First-principles data

Calculations on Ti on Ta's site in Ta3N5 (Cmcm) (on the 4c site with 6 N neighbours at a mean 2.08 Å) with DD-RSH-CAM (remark: this method missed its lab check) yield an upper limit of the stable charge-state range of 3 e and a lower limit of the stable charge states of -1 e.
Calculations on SiC adsorbed on Si-terminated PtSi(011) (axes b < a < c) with optB88-vdW//rev-vdW-DF2 (remark: the same calculation in rev-vdW-DF2 missed its lab check) yield a formation energy relative to CH4(g), SiH4(g) and H2(g) of 2.67 eV.
With a collision-limit estimate on ωB97M-V//PBE0-D3(BJ), we obtain for the gas-phase reaction [Hf(vinyl)4]2 → 2 Hf(vinyl)4 (remark: not checked against measurements; at the collision or kT/h limit) an upper bound on log10(k∞/s⁻¹) at 200 °C of 13.0.
Calculations on Ru migration by the vacancy mechanism in Ti2AlC (P63/mmc) (on Al's site, paired with a vacancy of Al) with r²SCAN (remark: not checked against measurements) yield an Eb(solute–vacancy), with Eb > 0 for attraction of 0.28 eV.
With HSE06, we obtain for a C dangling bond (backed by three Si, a C adatom on the hollow site) near the interface of SiO2 on the polar faces of 4H-SiC (model 3) (0.4 Å into the amorphous SiO2 from interface 1, the Si face, (0001), of 4H-SiC against SiO2) (remark: one site in one model; this method missed its lab check) an E(+1/0) − EV in terms of the 4H-SiC valence band edge of 0.16 eV, a depth of the +1/0 charge transition level below the conduction band edge of 4H-SiC of 2.98 eV, an E(+1/0) − EV, with EV of amorphous SiO2 of 2.69 eV, a (+1/0) charge transition level below the CBM of amorphous SiO2 of 4.78 eV, an E(0/-1) − EV in terms of the 4H-SiC valence band edge of 2.13 eV and a depth of the 0/-1 charge transition level below the conduction band edge of 4H-SiC of 1.00 eV.
With r2SCAN+rVV10, we obtain for a free-standing (100) film of 8 cation layers cut from tetragonal (P42/nmc) HfO2 (indexed on a 3.6 × 3.6 × 5.2 Å cell, at -1.5% biaxial strain, bare) (remark: not checked against measurements) a tension-positive in-plane stress of the strain-matched bulk in the direction of the 5.08 Å cell edge of -5.96 GPa, an in-plane normal stress of the equally strained bulk transverse to the 5.08 Å lattice vector (positive in tension) of -4.64 GPa and an absolute in-plane shear stress of the equally strained bulk along the 5.08 Å lattice vector of 0.05 GPa.
With r2SCAN ΔSCF, we obtain for a Zn atom (with a share of the trapped electrons; neighbours O at 1.92, 1.95 and 2.41 Å; nearest metal Ga at 2.57 Å; 1.67 Å from the defect) at an O vacancy (charge 0; the missing O was bonded to 1 In, 2 Ga and 1 Zn; nearest metals Zn at 1.7 Å, Ga at 1.8 Å, Ga at 1.9 Å, In at 2.5 Å and Zn at 3.7 Å) in reduced-density amorphous InGaZnO4 (ρ = 5.24 g cm⁻³) (remark: not checked against measurements; a learned potential made the glass) a Zn 2p core-level binding energy shift relative to the Zn average in the defect-free film of 0.09 eV.
With ωB97M(2)//PBE0-D3(BJ), we obtain for the gas-phase reaction Si(OMe)3(acac) → Si(OMe)2(acac) + OMe (acac: acetylacetonato) (remark: not checked against measurements) an enthalpy of bond dissociation at 298 K of 302.5 kJ mol⁻¹.
With ωB97X-D3(BJ), we obtain for the reactant complex of the gas-phase abstraction Ni(tmeda)Cl2 + SiH3 → Ni(tmeda)Cl + SiH3Cl (doublet; tmeda: tetramethylethylenediamine) an entropy with respect to the infinitely separated reactants (298 K, 1 bar) of -169.0 J/(mol K), a length of the additional Ni-Si bond between the two reactants of 2.27 Å, a Mayer bond index of the additional Ni–Si bond joining the two reactants of 0.72, a length of the additional Cl-Si bond between the two reactants of 2.86 Å, a Mayer bond index of the additional Cl–Si bond joining the two reactants of 0.16 and a net Hirshfeld charge on the first reactant moiety of 0.02 e.
With PBEsol, we obtain for nitrogen at the (10-13)[1-210] symmetric tilt grain boundary in hcp ruthenium (one solute atom per 0.67 nm²) (remark: only its sign in r2SCAN was checked against measurements) a solute-induced change in the work of separation per solute atom in the Rice-Wang model, lowest-energy site on either fracture surface (negative = embrittling) of -1.22 eV.
With r²SCAN, we obtain for an O atom (bonded to 1 In, 1 Ga and 1 Zn; 2.94 Å from the defect) at an O vacancy holding one H (charge +1; as H on metal; the missing O was bonded to 1 In and 2 Ga; nearest metals Zn at 2.0 Å, In at 2.3 Å, Ga at 2.7 Å, Ga at 3.1 Å and Ga at 3.4 Å) in amorphous In-Ga-Zn oxide (In:Ga:Zn = 1:4:1) (remark: not checked against measurements; a learned potential made the glass; includes a lasting rearrangement of the glass; without the cell's charged background, about 0.2 eV higher per unit of positive charge; with the core hole its sign may differ) an initial-state ΔBE(O 1s) vs. the O mean in the defect-free film of -0.12 eV and an initial-state oxygen 1s core-electron binding energy minus that of the same atom without the defect of 0.20 eV.
With transition-state theory on optB88-vdW//r2SCAN+rVV10, we obtain for the reaction [C5H7O2]* + Hf(MeCp)2Me(OMe) → Me* + [C5H7O2]Hf(MeCp)2(OMe)* (Hf(MeCp)2Me(OMe) = methoxo(methyl)bis(methylcyclopentadienyl)hafnium) at a full inhibitor layer of acetylacetone (enol) (bound by Hacac → C5H7O2* + ½ H2; 2.7 per nm²) on bare copper(111) (1.48 nm² cell, gas at 10 Pa) (remark: not checked against measurements; from a constrained structure, not a true saddle; the true top may be higher; with estimated vibrations) an Ea(from adsorbed state, 250 °C) in the Arrhenius rate law of 0.88 eV, a log10 of the rate constant from the adsorbed state in s⁻¹ at 250 °C of 3.1 and a log10 of the fraction of impinging molecules that react at 250 °C of -8.8.
Calculations on the short-circuited Pt/PbTiO3/Pt heterostructure (tetragonal P4mm film, all layers (001)-oriented) (16 cation planes thick, ending in TiO2 below and PbO above, fcc Pt strained to fit the film, abrupt single-domain model, polarized away from the top interface) with r2SCAN+rVV10 (remark: the same calculation in HSE06 missed its lab check; a band edge is near the Fermi level in r2SCAN+rVV10, so carriers may spill into the film) yield an electron barrier height for polarization directed away from the interface of 1.19 eV, an n-type SBH (polarization into the interface) of 0.09 eV, a hole Schottky barrier height with polarization pointing away from the interface of 0.81 eV and a p-type Schottky barrier with polarisation pointing towards the interface of 1.90 eV.
Calculations on an isolated pair of neutral Be and Ca atoms (lowest electronic state found, relative to the separate atoms) with scalar-relativistic Hartree-Fock (remark: not checked against measurements) yield an E_int at R = 0.07 Å of 10279.5 eV, an E_int at R = 0.1 Å of 6101.1 eV, an E_int at R = 0.125 Å of 4307.7 eV, an E_int at R = 0.15 Å of 3205.4 eV, an E_int at R = 0.2 Å of 1954.7 eV and an E_int at R = 0.25 Å of 1272.8 eV.
With ωB97M-V//ωB97X-D3(BJ), we obtain for the gas-phase dissociative electron attachment e⁻ + TaClBr4 → TaBr4 + Cl⁻ (remark: not checked against measurements) a thermochemical threshold Eth(0 K) of -0.19 eV.
With CCSD(T)//ωB97X-D3(BJ), we obtain for the gas-phase ion-pair dissociation e⁻ + HCO → CO⁺ + H⁻ + e⁻ (remark: not checked against measurements) a thermochemical threshold Eth(0 K) of 13.87 eV.